Calculated properties

When the (100) surface of Hf3TiNb2N6 (C2/m) (20.0 Å film) is calculated with PBE, the average nearest-neighbor distance ⟨dNN⟩ is 2.181 Å, the geometric slab thickness excluding atomic radii is 18.09 Å and the min. internuclear distance is 2.100 Å.
When a (001)-oriented monoclinic RuNiSi2 surface (P2_1, No. 4) (film thickness 4.6 Å) is calculated with PBEsol, the average nearest-neighbor distance ⟨dNN⟩ is 2.352 Å, the geometric slab thickness excluding atomic radii is 2.954 Å and the min. internuclear distance is 2.315 Å.
When a (100)-oriented orthorhombic TiTaSi4 surface (Pmma, No. 51) (film thickness 5.3 Å) is calculated with LDA, the average nearest-neighbor distance ⟨dNN⟩ is 2.464 Å, the geometric slab thickness excluding atomic radii is 3.875 Å and the min. internuclear distance is 2.335 Å.
We ran LDA on a (001)-oriented tetragonal SeS surface (P4/mmm, No. 123) (film thickness 16.5 Å) and found that its average nearest-neighbor distance ⟨dNN⟩ is 2.594 Å, its geometric slab thickness excluding atomic radii is 13.81 Å and its min. internuclear distance is 2.406 Å.
When a (001)-oriented monoclinic CuP2 surface (P2_1/c, No. 14) (film thickness 13.9 Å) is calculated with PBE, the average nearest-neighbor distance ⟨dNN⟩ is 2.230 Å, the geometric slab thickness excluding atomic radii is 12.85 Å and the min. internuclear distance is 2.165 Å.
We ran PBE on the (010) surface of BeCd2SSe2 (Imm2) (18.4 Å film) and found that its average nearest-neighbor distance ⟨dNN⟩ is 2.350 Å, its geometric slab thickness excluding atomic radii is 16.32 Å and its min. internuclear distance is 2.220 Å.
We ran PBEsol on a (010)-oriented orthorhombic HfZrNbN3 surface (Imm2, No. 44) (film thickness 8.9 Å) and found that its average nearest-neighbor distance ⟨dNN⟩ is 2.182 Å, its geometric slab thickness excluding atomic radii is 6.980 Å and its min. internuclear distance is 2.119 Å.
We ran r²SCAN on a (001)-oriented orthorhombic Sr2PdO3 surface (Immm, No. 71) (film thickness 12.7 Å) and found that its average nearest-neighbor distance ⟨dNN⟩ is 2.188 Å, its geometric slab thickness excluding atomic radii is 10.51 Å and its min. internuclear distance is 2.003 Å.
When the (11-20) surface of Al2NP (R3m) (6.9 Å film) is calculated with PBE, the average nearest-neighbor distance ⟨dNN⟩ is 1.979 Å, the geometric slab thickness excluding atomic radii is 6.341 Å and the min. internuclear distance is 1.827 Å.
When a (0001)-oriented α-quartz GeO2 surface (film thickness 7.5 Å) is calculated with LDA, the average nearest-neighbor distance ⟨dNN⟩ is 1.749 Å, the geometric slab thickness excluding atomic radii is 5.509 Å and the min. internuclear distance is 1.718 Å.
When a (001)-oriented monoclinic RbLiF2 surface (C2/c, No. 15) (film thickness 3.9 Å) is calculated with PBEsol, the average nearest-neighbor distance ⟨dNN⟩ is 1.993 Å, the geometric slab thickness excluding atomic radii is 2.641 Å and the min. internuclear distance is 1.760 Å.
When the (10-10) surface of InAlSe3 (R32) (5.9 Å film) is calculated with PBE, the average nearest-neighbor distance ⟨dNN⟩ is 2.430 Å, the geometric slab thickness excluding atomic radii is 7.037 Å and the min. internuclear distance is 2.295 Å.
When a (110)-oriented cubic TaC surface (F-43m, No. 216) (film thickness 10.2 Å) is calculated with PBEsol, the average nearest-neighbor distance ⟨dNN⟩ is 2.038 Å, the geometric slab thickness excluding atomic radii is 8.594 Å and the min. internuclear distance is 2.006 Å.
When the (11-20) surface of Y2ScAlO6 (R-3) (8.2 Å film) is calculated with PBEsol, the average nearest-neighbor distance ⟨dNN⟩ is 1.965 Å, the geometric slab thickness excluding atomic radii is 7.147 Å and the min. internuclear distance is 1.832 Å.
When a (010)-oriented monoclinic ZrVSe4 surface (Pc, No. 7) (film thickness 19.0 Å) is calculated with PBEsol, the average nearest-neighbor distance ⟨dNN⟩ is 2.514 Å, the geometric slab thickness excluding atomic radii is 18.43 Å and the min. internuclear distance is 2.342 Å.
We ran PBE on a (11-20)-oriented rhombohedral SnPbSTe surface (R3m, No. 160) (film thickness 8.8 Å) and found that its average nearest-neighbor distance ⟨dNN⟩ is 2.768 Å, its geometric slab thickness excluding atomic radii is 6.879 Å and its min. internuclear distance is 2.633 Å.